DFT results

calcium oxalate [Pmna, no. 53], mobile electrons / HSE06 + SOC / S (300 K, doping 1e+18 cm⁻³): -724 uV/K / S (300 K, doping 1e+19 cm⁻³): -526 uV/K / S (300 K, doping 1e+20 cm⁻³): -329 uV/K / S (300 K, doping 1e+21 cm⁻³): -143 uV/K
CuGaTeSe [R3m, no. 160] / r2SCAN+rVV10 / centroid of the Cu-projected phonon DOS: 144 cm^-1 / centroid of the Ga-projected phonon DOS: 143 cm^-1 / centroid of the Te-projected phonon DOS: 126 cm^-1 / centroid of the Se-projected phonon DOS: 134 cm^-1
C10H12O14Y2 [P-1] / r2SCAN+rVV10 and r2SCAN / wavenumber of the most intense infrared band: 3480 cm^-1 / IR intensity of the most intense mode: 3258 km/mol / combined IR intensity of all vibrational modes: 21478 km/mol / maximum polar-mode LO frequency ω_LO: 3505 cm^-1
honeycomb layered Na3Co2SbO6 / r2SCAN+U / averaged Na self-IFC: 73 N/m / averaged Co self-IFC: 171 N/m / averaged Sb self-IFC: 560 N/m / averaged O self-IFC: 184 N/m